Calculated properties

Q: What does rev-vdW-DF2 give for the reaction CH2C(O)CHC(CH2)O* → CH2CCHC(CH2)O* + O* on Sc/Si-terminated ScSi(010) (axes c < a < b) (remark: this method missed its lab check)?
A: The activation barrier relative to the adsorbed reactant is 1.64 eV.

Task: estimate the r²SCAN+rVV10//rev-vdW-DF2 result for HCl adsorbed on Si-terminated C54-TiSi2(111) precovered with 8.8 Si per nm² (1.36 nm² cell) (remark: the same calculation in rev-vdW-DF2 missed its lab check on clean surfaces).
Answer: adsorption energy, with more negative values meaning stronger binding -0.24 eV and shift in adsorption energy vs. the clean surface (positive if weaker) -0.02 eV

Q: What does r²SCAN on HSE06 geometries give for a chlorine-for-carbon substitution in 4H-silicon carbide (4H polytype, charge +2, spin 1/2, on the hexagonal site of C, about Cs symmetry, nucleus: Si with 4 C at 1.87 to 1.90 Å, 3.15 Å from the atom with the most spin, mean of 2 alike)?
A: The Voronoi spin population of the atom is 0.014 electrons.

Task: estimate the ωB97M-V/C-PCM//B3LYP-D4 result for the cleavage of the Si–Si bond in the Si cluster model SiH(SiH3)2-SiH3 by aqueous NH2O⁻ (extra explicit waters: 3, etchant: 1 M, mechanism: associative) (remark: this method missed its lab check; no saddle was found, so a constrained structure stands in for it).
Answer: G_rel of the second TS (Si–Si bond rupture, 25 °C, zero at the isolated reactants) 44.9 kJ/mol